Task: estimate the hybrid DFT (HSE06) result for a carbon dopant on an oxygen site complexed with a magnesium dopant on a silicon site in alpha-quartz SiO₂ (P3₂21) (charge -1, spin 1/2, about C1 symmetry, nucleus: O with 1 C at 1.40 Å and 1 Si at 1.60 Å, 1.4 Å from the atom with the most spin).
Answer: isotropic hyperfine interaction with the oxygen-17 nucleus -11.6 MHz, ¹⁷O dipolar hyperfine coupling T (A∥ = a_iso + 2T) -16.5 MHz, ¹⁷O quadrupolar coupling constant C_Q -9.60 MHz, η_EFG 0.31, net spin within the atom's Voronoi cell 0.094 electrons and N_s↑ − N_s↓ in the atom's PAW sphere 0.002 electrons

Q: What does r2SCAN on HSE06 geometries give for a lanthanum dopant on a hafnium site in m-HfO₂ (charge +1, spin 1, about C1 symmetry, nucleus: O with 2 Hf at 2.04 to 2.22 Å, 1 O at 2.29 Å and 1 La at 2.34 Å, with the most spin, mean of 2 alike) (remark: a lower, rearranged state exists; in a test radical the isotropic part was over 25% off the all-electron value)?
A: The isotropic hyperfine interaction with the oxygen-17 nucleus is -39.3 MHz and the ¹⁷O dipolar hyperfine coupling T (A∥ = a_iso + 2T) is -37.6 MHz.

Task: estimate the PBEsol on HSE06 geometries result for an arsenic dopant on an oxygen site in alpha-Al₂O₃ (charge 0, spin 1/2, about C2 symmetry, nucleus: O with 4 Al at 1.85 to 1.95 Å, 2.96 Å from the atom with the most spin, mean of 2 alike).
Answer: isotropic hyperfine interaction with the oxygen-17 nucleus -7.75 MHz, ¹⁷O dipolar hyperfine coupling T (A∥ = a_iso + 2T) -2.47 MHz, ¹⁷O quadrupolar coupling constant C_Q -2.46 MHz and net spin within the atom's Voronoi cell 0.018 electrons